Simulation summary

With r²SCAN, we obtain for the recoil ejection of Br from the surface of reconstructed clean m-HfO2(001) surface, subsequently with O exchanged for 2 Br (0.9 per nm²) (Br knocked outward at 0° to the surface normal, no atom higher, 1 Br-Hf bond to the substrate, 1.06 nm² supercell at 0 K) a length of its Br-Hf bond to the surface (before the kick) of 2.53 Å, a Bader charge of the kicked Br (before the kick) of -0.62 e and a mean Bader charge of the Hf bonded to it (before the kick) of 2.47 e. Calculations on an O atom (bonded to 3 In and 1 Ga; 2.80 Å from the defect) at an O vacancy (charge 0; the missing O was bonded to 3 In and 1 Ga; nearest metals In at 1.5 Å, In at 2.4 Å, Ga at 2.5 Å, In at 2.6 Å and In at 2.8 Å) in In-Ga-O in the amorphous phase (In:Ga at. ratio 3:1) with HSE06 on r2SCAN geometries (remark: such values missed their lab check; a learned potential made the glass; it may ionize in a larger cell; includes a lasting rearrangement of the glass; the sign means little, as η is near 1) yield a quadrupole coupling C_Q of ¹⁷O of -2.83 MHz. Calculations on N on O's site next to N on O's site in rutile SnO2 (space group P42/mnm) (charge +2, spin 1, about C1 symmetry, nucleus: Sn with 5 O at 2.01 to 2.06 Å and 1 N at 2.34 Å, 2.34 Å from the atom with the most spin) with PBEsol on HSE06 geometries (remark: the isotropic part lacks core polarization) yield an isotropic ¹¹⁹Sn hyperfine coupling a of -418 MHz and an axial ¹¹⁹Sn hyperfine coupling b (A∥ = a + 2b) of -22.6 MHz. With HSE06-D3(BJ)//r2SCAN+rVV10, we obtain for the ligand transfer F* + SiCl4 → Cl* + SiFCl3, which hands Cl to a top Zr atom (originally bonded to 6 F; already with 1 Cl in place of as many F) on ZrF4 (β polymorph), (100) surface (cell area 1.54 nm²) (remark: not checked against measurements) an adsorption energy before reaction (negative if bound) of -0.57 eV, a reaction energy (from the separated reactants to the separated products) of 0.02 eV, a reaction energy (from the separated reactants to the adsorbed products, before desorption) of -0.45 eV and a desorption energy of the gaseous product of 0.47 eV. With transition-state theory on RPBE//r2SCAN+rVV10, we obtain for the etch step (*Ge)2GeCl2 → the surface without it + GeCl2(g) (GeCl2 leaving; once the site has reacted with 1 HCl) on hydrogen-passivated Ge(100)-2×1 surface with one hydrogen atom on each dimer atom (in-plane cell area of 1.28 nm²) (remark: r2SCAN+rVV10 missed its lab check on barriers; the products lie above the transition state; the saddle may be that of another motion) a log10 of the rate constant of crossing the barrier in s⁻¹ (25 °C) of -0.9, a log10 of the rate constant of crossing the barrier in s⁻¹ (250 °C) of 5.8 and a log10 of the rate constant of crossing the barrier in s⁻¹ (600 °C) of 9.4. Calculations on SiH4* scission to SiH3* + H* over Ni-terminated δ-phase Ni2Si (100) (lattice axes b < a < c) carrying 5.7 preadsorbed CO per nm² (A = 1.05 nm²) with RPBE//rev-vdW-DF2 (remark: the layer rearranges into a higher form than its reference, and a lower one may exist; no saddle was found on the path; the top lies below the separated reactants or products) yield an energy of the proposed path's top above the separately adsorbed products of -0.05 eV, an energy of the proposed path's top relative to the gas-phase reactant of -0.54 eV and an energy of the proposed path's top less that on the clean surface, both relative to the gas of 0.54 eV. With detailed balance with unit sticking on r2SCAN+rVV10//rev-vdW-DF2, we obtain for Hdmap adsorbed on Al-terminated NiAl(100) (Hdmap: 1-dimethylamino-2-propanol) (remark: the same calculation in rev-vdW-DF2 missed its lab check on binding energies) a log10 of the desorption rate constant in s⁻¹ (200 °C) of 0.3, a log10 of the desorption rate constant in s⁻¹ (300 °C) of 3.5 and a log10 of the desorption rate constant in s⁻¹ (400 °C) of 5.7. Calculations on [In(C4H4O6)(OH)(H2O)4] in aqueous solution (octahedral, singlet, ligand bound by 1 carboxyl O, protonated at alcohol O ×2; ligand, in any protonation state: L-tartrate) with B3LYP-D4/C-PCM with no outer waters yield a highest harmonic wavenumber of 3809 cm-1. Calculations on the band of the antisymmetric Si-C stretch of CH3 bonded to Si (mixed with the rock of CH3 bonded to Si; one mode per cell) at the reacting site after the step SiMe3Cl → SiMe3* + Cl* on clean α-Al2O3(0001) surface (simulation cell of 1.4 nm²) with PBEsol (remark: such values missed their lab check in r2SCAN+rVV10; other bonds also changed, which the equation doesn't show; the product may have lower forms) yield a harmonic wavenumber of 674 cm-1. Calculations on a C atom (in C3H9Si; bonded to 3 H and Si; one of 3 alike) of reacted SiMe3Cl (split into C3H9Si (on F) and Cl (on Ga)) on fluorinated β-Ga2O3(010) with 2.9 terminal F and 8.7 μ-F per nm² (θ = 0.73 nm⁻²) with PBEsol ΔSCF on r2SCAN+rVV10 geometries (remark: its lab check passed, but had no case like this; the surface is metastable, as it has a lower form; other products may be lower) yield a core-level C 1s binding energy (from the vacuum level of the adsorbate-free surface, calibrated to one measured line) of 290.06 eV. With r²SCAN, we obtain for an O atom (bonded to 1 In, 1 Ga and 1 Zn at 1.81 to 2.12 Å) in a-In–Ga–Zn–O with cation ratio In:Ga:Zn = 2:1:3 (melt-quench model no. 4, without defects) (remark: such values missed their lab check; a learned potential made the glass) a quadrupole coupling C_Q of ¹⁷O of 4.46 MHz and a field-gradient asymmetry η of 0.15. With RPBE-D3//r2SCAN+rVV10, we obtain for O3 on monoclinic ZrO2(001) after fluorination to 7.5 bridging F per square nanometre (coverage 0.93 × 10¹⁴ cm⁻², molecular state) (remark: not checked against measurements) an adsorption energy (negative if bound) of -0.28 eV. With r2SCAN+rVV10//rev-vdW-DF2, we obtain for the reaction Al(CH3)BrCl* → Al(CH3)Cl* + Br* on Al-terminated D023-ZrAl3(110) (remark: the same calculation in rev-vdW-DF2 missed its lab check) an activation barrier from the adsorbed reactant of 0.07 eV and an energy of the transition state relative to the gas-phase reactant of -2.02 eV. Calculations on GaMe3 adsorbed on fluorinated wurtzite ZnO(0001), with 5.6 bridging F per nm² (coverage 0.92 × 10¹⁴ cm⁻², molecular state) with HSE06-D3//r2SCAN+rVV10 (remark: not checked against measurements; the slab has an unscreened polarization field) yield an adsorption energy (negative if bound) of -1.24 eV. Calculations on the exchange reaction RuCl4(g) + Al(C2H5)3(g) → Ru(C2H5)Cl3(g) + Al(C2H5)2Cl(g) with ωB97X-D3(BJ) (ωB97X-V for some structures) (remark: a ground state's spin is unsure) yield a transition-state entropy at 298 K and 1 bar (relative to the separated reactants, singlet path) of -180.0 J/(mol K) and a zero-point contribution to the transition-state enthalpy (relative to the separated reactants, singlet path) of 2.3 kJ/mol. Calculations on gaseous Cr(C6H6) (name: (benzene)chromium) with ωB97X-D3(BJ) yield a shortest Cr-C distance (center to ligand) of 2.827 Å and a longest Cr-C distance (center to ligand) of 2.838 Å. Calculations on rutile GeO2:W (P42/mnm) with W_Ge on 6.25% of Ge sites, 2.2×10²¹ cm⁻³ (periodic array of neutral dopants, undoped r2SCAN lattice, site symmetry mmm, no SOC) with TASK on r2SCAN geometries (remark: not checked against measurements; another form is close in energy, and other methods may prefer it) yield a mean energy of the minority-spin W d level in the conduction band (above the valence band edge) of 5.43 eV, a bottom of the minority-spin W d level in the conduction band (above the valence band edge) of 4.95 eV, a top of the minority-spin W d level in the conduction band (above the valence band edge) of 5.90 eV, a filling of the minority-spin W d level in the conduction band of 0.0 % and a share on W of the minority-spin W d level in the conduction band of 66 %. Calculations on cleavage through a sheet of Pt on Ti sites in the (100) plane of titanium nitride (space group Fm-3m) (2.79 Pt/nm² (1 per 4 in-plane primitive cells), charge-neutral cell, cleaved between planes 2.12 Å apart, Ti and N in the outermost layer of both faces) with PBEsol on rescaled r2SCAN geometries (remark: not checked against measurements) yield a change in the rigid work of separation per Pt atom (from the pure crystal's) of -1.38 eV, a peak traction (in rigid separation, estimated at r2SCAN's peak opening) of 26.1 GPa and a relative change in the peak traction (from the pure crystal's, estimated at r2SCAN's peak opening) of -22.3 %. With r²SCAN, we obtain for an O atom (bonded to 2 In, 1 Ga and 1 Zn; to 1 In, 1 Ga and 1 Zn without the defect; 2.98 Å from the defect) at an O vacancy holding one H (charge -1; as H on metal; the missing O was bonded to 1 In, 1 Ga and 2 Zn; nearest metals In at 1.6 Å, Ga at 1.6 Å, Zn at 2.5 Å, Ga at 2.9 Å and Zn at 2.9 Å) in a-In–Ga–Zn–O with cation ratio In:Ga:Zn = 1:1:2 (remark: not checked against measurements; a learned potential made the glass; metals trap two of the electrons, and in HSE06 such forms are almost never as stable as charge +1; without the cell's charged background, about 0.2 eV higher per unit of positive charge; with the core hole its sign may differ) an initial-state O 1s binding-energy shift (relative to its element's mean in the defect-free film) of -0.24 eV and an initial-state O 1s binding-energy shift (relative to the same atom without the defect) of -0.14 eV. With r2SCAN ΔSCF, we obtain for the O atom (of those within 4 Å) whose 1s level changes most at an O vacancy (charge 0) in a-In–Ga–Zn–O with cation ratio In:Ga:Zn = 3:1:1 (remark: not checked against measurements; a learned potential made the glass; some sites may ionize in a larger cell; some sites aren't minima in HSE06; some sites include a lasting rearrangement of the glass) a core-level O 1s binding-energy shift (relative to its element's mean in the defect-free film, mean over the 6 sites where it's bonded to 3 In) of -0.40 eV, a core-level O 1s binding-energy shift (relative to its element's mean in the defect-free film, mean over the 4 sites where it's bonded to 3 In and 1 Ga) of 0.58 eV and a core-level O 1s binding-energy shift (relative to its element's mean in the defect-free film, mean over the 3 sites where it's bonded to 1 In, 1 Ga and 2 Zn) of 0.40 eV. With r2SCAN molecular dynamics, we obtain for the recoil ejection of H from the surface of Si0.5Ge0.5(100)-(2×1), with one H on each dimer atom, then modified (added HCl: 2.4 per nm²) (kick along the outward normal to the H atom, which has 1 H-Ge bond to the surface and lies 1.84 Å below the highest atom, 1.22 nm² cell at 0 K, one trajectory after a recoil of 3.322 eV) a force pulling the H back (at 2.26 fs) of 2.70 eV/Å, a force pulling the H back (at 5.28 fs) of 2.19 eV/Å, a force pulling the H back (at 9.81 fs) of 0.68 eV/Å, a force pulling the H back (at 16.26 fs) of 0.27 eV/Å and a force pulling the H back (at 24.59 fs) of 0.10 eV/Å. With r2SCAN molecular dynamics, we obtain for one impact of a neutral 25 eV Ar atom on α-quartz SiO2(0001) hydroxylated with 9.7 geminal silanols per nm² (normal incidence, impact parameter 1.53 Å to a topmost O and 1.77 Å to H at 0.1 Å below the top, T = 0 K) (remark: not checked against measurements; one trajectory, not a mean) an exit angle of the reflected Ar (from the normal) of 17 degrees and a scattering angle of the reflected Ar (from its incident direction) of 163 degrees. With rev-vdW-DF2//r2SCAN+rVV10, we obtain for the etch reaction Ni(s) + Htfac(g) → Ni(tfac)(g) + 0.5 H2(g) (tfac = trifluoroacetylacetonate) of bulk Ni (space group Fm-3m) (remark: only r2SCAN+rVV10 has a lab check's verdict) an overall reaction energy per atom removed of 2.48 eV. With LAK with a full core hole on r2SCAN geometries, we obtain for an O atom (neighbours In at 2.10 Å (which has 5 O), In at 2.13 Å (5 O), In at 2.22 Å (6 O), In at 2.31 Å (6 O)) in a-In–Ga–Zn–O with cation ratio In:Ga:Zn = 2:3:1 (pristine, quenched model 2, 1 eV broadening, energies calibrated against the measured ZnO peak) (remark: not checked against measurements; a learned potential made the glass) a peak cross-section of the O K-edge absorption (1st of 3 peaks) of 1.03 Mb, a peak cross-section of the O K-edge absorption (2nd of 3 peaks) of 0.88 Mb and a peak cross-section of the O K-edge absorption (3rd of 3 peaks) of 0.38 Mb.